DFT results

Crystal, Space group, System, Theory, Remark, Result
La3Ni2N3SbP, Cmcm, -, r2SCAN+rVV10, doubtful: it includes the strain energy of another functional's geometry, formation enthalpy -1.18 eV per atom
SnGe5Si8, Cm, "neutral germanium-site vacancy (next to 4 Si), 42 atoms/cell", r²SCAN, -, mean radial displacement of the defect's first coordination shell (positive outward) -0.477 Å; maximum host-atom displacement Δr_max 1.190 Å
Ti2WRu, P4/mmm, -, r2SCAN+SOC, -, average DOS within approximately ±0.2 eV of the Fermi level 0.742 states/eV per atom; average v_F 4.952 10⁵ m/s
MgHf2In3, Cmmm, "(100)-oriented surface, 4.2-Å-thick slab", r2SCAN+SOC, -, WF 3.91 eV
Ta3Ru4Cu, Pmmm, "neutral tantalum-site vacancy (14-fold site), 32-site supercell, all Δμ = 0 relative to the elemental phases", BEEF-vdW, doubtful: it includes the strain energy of another functional's geometry, formation energy E_f 2.51 eV
Cs2AuMnBr6, I4/mmm, -, PET-OMat-S (machine-learned potential), -, formation enthalpy -1.20 eV per atom
CaAl2O4, P2_1/m, "tantalum replacing calcium, on 1 of 4 sublattice sites", DD-RSH-CAM, -, calculated maximum gap around the Fermi energy 4.500 eV; calculated energy of the lowest unoccupied state relative to the highest occupied state 2.625 eV; net spin magnetization integrated over the cell 1 μ_B; maximum spin magnetic moment on a single atom 0.681 μ_B
Cd8Se5Te3, P3m1, "Br substituting for Te (site 1 of 3), 1 in 9", r²SCAN, -, a-axis lattice constant 4.462 Å; c 29.07 Å; average of the 4 shortest interatomic distances from the doping site 2.944 Å; ΔV_atom/V_atom 0.501 %